First-principles data

Compound & Space group & System & Theory & Remark & Result \\
\hline
Sr$_5$SnSe$_6$ & C2/m, monoclinic & positive charge carriers (holes) & HSE06 + spin-orbit coupling & - & thermoelectric power (TEP) at 600 K with doping of 1e+18 per cubic centimetre 733 uV/K; thermoelectric power (TEP) at 600 K with doping of 1e+19 per cubic centimetre 534 uV/K; thermoelectric power (TEP) at 600 K with doping of 1e+20 per cubic centimetre 336 uV/K; thermoelectric power (TEP) at 600 K with doping of 1e+21 per cubic centimetre 134 uV/K \\
InGaO$_3$ & R-3, rhombohedral & positive charge carriers (holes) & HSE06 + spin-orbit coupling & - & thermoelectric power (TEP) at 600 K with doping of 1e+20 per cubic centimetre 450 uV/K; thermoelectric power (TEP) at 600 K with doping of 1e+21 per cubic centimetre 254 uV/K \\
wurtzite-stannite CZGeS & Pmn2$_{1}$ & CB electrons & HSE06 + spin-orbit coupling & - & thermoelectric power (TEP) at 600 K with doping of 1e+18 per cubic centimetre -410 uV/K; thermoelectric power (TEP) at 600 K with doping of 1e+19 per cubic centimetre -224 uV/K; thermoelectric power (TEP) at 600 K with doping of 1e+20 per cubic centimetre -119 uV/K; thermoelectric power (TEP) at 600 K with doping of 1e+21 per cubic centimetre -76 uV/K \\
In$_2$GaAlTe$_4$ & C2, monoclinic & n-type conduction & r2SCAN + spin-orbit coupling & The undoped crystal's own electrons and holes change the coefficient by 10 μV/K or more up to 10¹⁹ per cm³ at 600 K and up to 10¹⁹ at 900 K, and the second set's often at heavier doping and lower temperature too. Those values hang on the gap, and on giving electrons and holes the same relaxation time. r2SCAN usually makes a gap too narrow. HSE06 gives these bands a gap of 0.70 eV & thermoelectric power (TEP) at 600 K with doping of 1e+18 per cubic centimetre -364 uV/K; thermoelectric power (TEP) at 600 K with doping of 1e+19 per cubic centimetre -455 uV/K; thermoelectric power (TEP) at 600 K with doping of 1e+20 per cubic centimetre -275 uV/K; thermoelectric power (TEP) at 600 K with doping of 1e+21 per cubic centimetre -92 uV/K \\
Ba3ZnTa2O9 & P-3m1 & electrons & HSE06 + spin-orbit coupling & - & thermoelectric power (TEP) at 600 K with doping of 1e+18 per cubic centimetre -615 uV/K; thermoelectric power (TEP) at 600 K with doping of 1e+19 per cubic centimetre -419 uV/K; thermoelectric power (TEP) at 600 K with doping of 1e+20 per cubic centimetre -241 uV/K; thermoelectric power (TEP) at 600 K with doping of 1e+21 per cubic centimetre -126 uV/K \\
Hg$_2$GeSiAs$_4$ & I-4, tetragonal & positive charge carriers (holes) & r2SCAN + spin-orbit coupling & The undoped crystal's own electrons and holes change the coefficient by 10 μV/K or more up to 10¹⁹ per cm³ at 300 K, up to 10¹⁹ at 600 K and up to 10²⁰ at 900 K, and the second set's often at heavier doping and lower temperature too. Those values, of which some even have their sign reversed, hang on the gap, and on giving electrons and holes the same relaxation time. r2SCAN usually makes a gap too narrow & thermoelectric power (TEP) at 600 K with doping of 1e+18 per cubic centimetre -25 uV/K; thermoelectric power (TEP) at 600 K with doping of 1e+19 per cubic centimetre 123 uV/K; thermoelectric power (TEP) at 600 K with doping of 1e+20 per cubic centimetre 166 uV/K; thermoelectric power (TEP) at 600 K with doping of 1e+21 per cubic centimetre 76 uV/K \\
rock-salt KBr & Fm-3m, cubic & positive charge carriers (holes) & r2SCAN + spin-orbit coupling & - & thermoelectric power (TEP) at 600 K with doping of 1e+18 per cubic centimetre 752 uV/K; thermoelectric power (TEP) at 600 K with doping of 1e+19 per cubic centimetre 553 uV/K; thermoelectric power (TEP) at 600 K with doping of 1e+20 per cubic centimetre 357 uV/K; thermoelectric power (TEP) at 600 K with doping of 1e+21 per cubic centimetre 174 uV/K \\
Sr$_3$Sc$_2$TeO$_9$ & P-3m1, trigonal & positive charge carriers (holes) & HSE06 + spin-orbit coupling & - & thermoelectric power (TEP) at 600 K with doping of 1e+18 per cubic centimetre 733 uV/K; thermoelectric power (TEP) at 600 K with doping of 1e+19 per cubic centimetre 536 uV/K; thermoelectric power (TEP) at 600 K with doping of 1e+20 per cubic centimetre 343 uV/K; thermoelectric power (TEP) at 600 K with doping of 1e+21 per cubic centimetre 176 uV/K \\
Na$_2$Si$_2$O$_5$ & P2$_1$/c, monoclinic & positive charge carriers (holes) & HSE06 + spin-orbit coupling & The holes are so heavy that they may hop rather than move in bands, which the calculation assumes & thermoelectric power (TEP) at 600 K with doping of 1e+18 per cubic centimetre 838 uV/K; thermoelectric power (TEP) at 600 K with doping of 1e+19 per cubic centimetre 640 uV/K; thermoelectric power (TEP) at 600 K with doping of 1e+20 per cubic centimetre 441 uV/K; thermoelectric power (TEP) at 600 K with doping of 1e+21 per cubic centimetre 242 uV/K \\
CuGa$_3$P$_2$Se$_2$ & P-4m2, tetragonal & n-type conduction & r2SCAN + spin-orbit coupling & The undoped crystal's own electrons and holes change the coefficient by 10 μV/K or more up to 10¹⁸ per cm³ at 900 K, and the second set's often at heavier doping and lower temperature too. Those values hang on the gap, and on giving electrons and holes the same relaxation time. r2SCAN usually makes a gap too narrow. HSE06 gives these bands a gap of 1.53 eV & thermoelectric power (TEP) at 600 K with doping of 1e+18 per cubic centimetre -442 uV/K; thermoelectric power (TEP) at 600 K with doping of 1e+19 per cubic centimetre -262 uV/K; thermoelectric power (TEP) at 600 K with doping of 1e+20 per cubic centimetre -127 uV/K; thermoelectric power (TEP) at 600 K with doping of 1e+21 per cubic centimetre -77 uV/K \\
Ba$_2$LaAg$_5$S$_6$ & C2/m, monoclinic & n-type conduction & r2SCAN + spin-orbit coupling & - & thermoelectric power (TEP) at 600 K with doping of 1e+18 per cubic centimetre -561 uV/K; thermoelectric power (TEP) at 600 K with doping of 1e+19 per cubic centimetre -363 uV/K; thermoelectric power (TEP) at 600 K with doping of 1e+20 per cubic centimetre -175 uV/K; thermoelectric power (TEP) at 600 K with doping of 1e+21 per cubic centimetre -37 uV/K \\
Ba$_2$SeS & R-3m, rhombohedral & positive charge carriers (holes) & r2SCAN + spin-orbit coupling & - & thermoelectric power (TEP) at 600 K with doping of 1e+18 per cubic centimetre 699 uV/K; thermoelectric power (TEP) at 600 K with doping of 1e+19 per cubic centimetre 502 uV/K; thermoelectric power (TEP) at 600 K with doping of 1e+20 per cubic centimetre 312 uV/K; thermoelectric power (TEP) at 600 K with doping of 1e+21 per cubic centimetre 156 uV/K \\
LiBiF6 & R-3 & holes & r2SCAN + spin-orbit coupling & The holes are so heavy that they may hop rather than move in bands, which the calculation assumes & thermoelectric power (TEP) at 600 K with doping of 1e+18 per cubic centimetre 928 uV/K; thermoelectric power (TEP) at 600 K with doping of 1e+19 per cubic centimetre 729 uV/K; thermoelectric power (TEP) at 600 K with doping of 1e+20 per cubic centimetre 531 uV/K; thermoelectric power (TEP) at 600 K with doping of 1e+21 per cubic centimetre 332 uV/K \\
BeZnGe$_2$As$_4$ & I-4, tetragonal & n-type conduction & r2SCAN + spin-orbit coupling & The undoped crystal's own electrons and holes change the coefficient by 10 μV/K or more up to 10¹⁸ per cm³ at 900 K, and the second set's often at heavier doping and lower temperature too. Those values hang on the gap, and on giving electrons and holes the same relaxation time. r2SCAN usually makes a gap too narrow. HSE06 gives these bands a gap of 1.20 eV & thermoelectric power (TEP) at 600 K with doping of 1e+18 per cubic centimetre -502 uV/K; thermoelectric power (TEP) at 600 K with doping of 1e+19 per cubic centimetre -312 uV/K; thermoelectric power (TEP) at 600 K with doping of 1e+20 per cubic centimetre -169 uV/K; thermoelectric power (TEP) at 600 K with doping of 1e+21 per cubic centimetre -95 uV/K \\
SbS$_2$ & C2/m, monoclinic & n-type conduction & HSE06 + spin-orbit coupling & - & thermoelectric power (TEP) at 600 K with doping of 1e+18 per cubic centimetre -596 uV/K; thermoelectric power (TEP) at 600 K with doping of 1e+19 per cubic centimetre -398 uV/K; thermoelectric power (TEP) at 600 K with doping of 1e+20 per cubic centimetre -201 uV/K; thermoelectric power (TEP) at 600 K with doping of 1e+21 per cubic centimetre -60 uV/K \\
weberite-type La$_3$TaO$_7$ & - & positive charge carriers (holes) & r2SCAN + spin-orbit coupling & - & thermoelectric power (TEP) at 600 K with doping of 1e+18 per cubic centimetre 724 uV/K; thermoelectric power (TEP) at 600 K with doping of 1e+19 per cubic centimetre 525 uV/K; thermoelectric power (TEP) at 600 K with doping of 1e+20 per cubic centimetre 328 uV/K; thermoelectric power (TEP) at 600 K with doping of 1e+21 per cubic centimetre 139 uV/K \\